Computed values

We ran HSE06 on interstitial Ar in α-Al2O3 in R-3c (remark: this charge state isn't settled) and found that its d_min(Ar–Al), q = +3 is 2.14 Å, its d_min(Ar–O), q = 0 is 2.16 Å and its d_min(Ar–Al), q = -2 is 2.03 Å. When the reaction O-H* + SiMe2(NMe2)2 → O-SiMe2(NMe2)* + HNMe2 (first ligand exchange) on amorphous SiO2 surface with an OH density of 4.1 nm⁻² (A = 1.45 nm² per surface cell) is calculated with HSE06-D3(BJ)//r²SCAN+rVV10 (remark: not checked against measurements; one patch of a glass that a learned potential made), the adsorption energy before reaction, E(adsorbed) − E(separated) is -1.28 eV and the best-site reaction energy including product desorption, from separated reactants to separated products (best of the sites found) is -1.49 eV. When the etch step ClF(g) → Cl (on the site's own Si) + F (on the site's own Si), with the surface's Si-Si (the named bond) and Si-F parted (the first reaction of ClF near the Si-Si back bond of (*Si)3SiF) on mono-F-terminated Si(111), one F per top-layer Si (surface area of 1.15 nm² per cell) is calculated with transition-state theory on HSE06-D3(BJ)//r²SCAN+rVV10 (remark: r2SCAN+rVV10 missed its lab check on barriers; another bond may react more easily), the log10 r (r in s⁻¹ per free site) from the gas phase at 1 Torr, 25 °C is -10.4, the log10 r (r in s⁻¹ per free site) from the gas phase at 1 Torr, 250 °C is -4.6 and the log10 r (r in s⁻¹ per free site) from the gas phase at 1 Torr, 600 °C is -1.3. We ran r²SCAN-D4/SMD//B3LYP-D4 on the aqueous cleavage of the Si-C bond of Si(OSiH3)3-CH3 (a cluster model of a low-k organosilicate) by HF2⁻ (3 further explicit waters, etchant at 1 mol/L, associative path) (remark: this method missed its lab check) and found that its complexation free energy at 25 °C (reactant complex minus separated reactants) is 29.9 kJ/mol, its free energy of the Si–F bond-forming transition state TS1 relative to the isolated reactants at 25 °C is 57.1 kJ/mol, its free energy of the adduct intermediate relative to the isolated reactants at 25 °C is 49.4 kJ/mol, its relative free energy of TS2 at 25 °C (Si-C cleavage and H transfer, separated reactants taken as zero) is 146.6 kJ/mol and its relative Gibbs energy of the post-reaction complex (25 °C, separated reactants as zero) is -89.9 kJ/mol. When H2 adsorbed on a full inhibitor layer of butylphosphonic acid (bound by BuPO3H2 → PC4H10O3* + ½ H2; 5.7 per nm²) on pristine Ru(0001) (1.57 nm² surface unit cell, gas-phase pressure of 10 Pa) is calculated with transition-state theory on optB88-vdW//r²SCAN+rVV10 (remark: r2SCAN+rVV10 missed its lab check on layers' densities and losses; includes a rearrangement of the surface), the log10(equilibrium coverage) of the molecularly adsorbed species at 250 °C, as a fraction of sites and with reactions neglected is -9.5. When substitutional Mo on the Cu site at the 1/2⟨110⟩ 60° dislocation in cubic Cu (copper) in #225 (dislocation with b = 1/2⟨110⟩ lying along ⟨110⟩ in the (111) slip plane, defect–image distance 7.6 Å along the line) is calculated with PBEsol, the shortest bond length of Mo at the dislocation core is 2.51 Å, the Löwdin atomic charge of Mo at the dislocation core is -0.51 e, the separation between the most favourable binding site and the centre of the dislocation core is 3.5 Å and the excess Voronoi cell volume at its preferred segregation site in the solute-free core is 5.9 %. When the reaction SiMe3(NMe2) → SiMe3* + NMe2* (dissociative adsorption) on (2×1)-O/W(110) with 1/2 ML of O at 3-fold sites (A = 1.13 nm² per surface cell) is calculated with rev-vdW-DF2//r²SCAN+rVV10 (remark: r2SCAN+rVV10 missed its lab check on barriers), the E_a from the adsorbed state is 0.66 eV, the relative energy of the transition state (zero = separated reactants) is -0.01 eV, the energy barrier of the reverse step is 1.26 eV and the energetic span of the reaction path (largest rise from any state to a later one) is 0.66 eV. We ran ωB97M-V//r²SCAN+rVV10 on the reaction O-[C6H11]* + HfCl4 → O-HfCl3* + [C6H11]Cl at a full inhibitor layer of 3-hexyne (bound by hexyne + H* → C6H11*; 2.5 per nm²) on amorphous HfO2 surface with an OH density of 6.7 nm⁻² (A = 1.19 nm² per cell) (remark: not checked against measurements; one patch of a glass that a learned potential made) and found that its E(adsorbed products) − E(separated reactants) is -1.28 eV. When an O atom (bonded to 1 In, 1 Ga and 3 Zn; 2.63 Å from the defect) at interstitial H (charge -1; as H on metal; nearest metals Zn at 1.7 Å, Zn at 1.8 Å, In at 2.2 Å, Zn at 2.5 Å and In at 3.2 Å) in amorphous InGaZnO4 (a-InGaZnO4) is calculated with r2SCAN (remark: such values missed their lab check; a learned potential made the glass; usually not the lowest form at this charge), the C_Q(¹⁷O) is -2.44 MHz and the asymmetry η_Q of the quadrupole coupling tensor is 0.89. We ran HSE06 on Ge on Hf's site in HfZrO4 in Pc (polar orthorhombic phase, Hf and Zr in alternate (001) planes, charge +1, spin 1/2, about C1 symmetry) and found that its total spin population on the Ge atoms is -0.01 electrons, its total spin population on the Hf atoms is -0.01 electrons, its total spin population on the O atoms is 1.03 electrons and its total spin population on the Zr atoms is -0.01 electrons. When gaseous FeO2 (name: iron dioxide) is calculated with B2GP-PLYP-D3(BJ)//ωB97X-D3(BJ) (remark: not checked against measurements; a ground state's spin is unsure; lacks the spin-orbit correction), the adiabatic ionisation energy to the rearranged cation is 9.73 eV. When an O atom (bonded to 4 In; to 3 In without the defect; 3.54 Å from the defect) at an O vacancy holding one H (charge -1; as H on metal; the missing O was bonded to 3 In and 1 Ga; nearest metals Ga at 1.3 Å, In at 1.7 Å, In at 2.6 Å, In at 2.6 Å and In at 3.7 Å) in amorphous In-Ga oxide (In:Ga = 3:1) is calculated with LAK on r²SCAN geometries (remark: such values missed their lab check; a learned potential made the glass; metals trap two of the electrons, and in HSE06 such forms are almost never as stable as charge +1), the C_Q(¹⁷O) is -2.48 MHz.